DFT results

AgCaLaMg(110) surface (space group P4mm, #99), film thickness 8.0 Å; HISS+SOC; calculated E_gap: 0.0 eV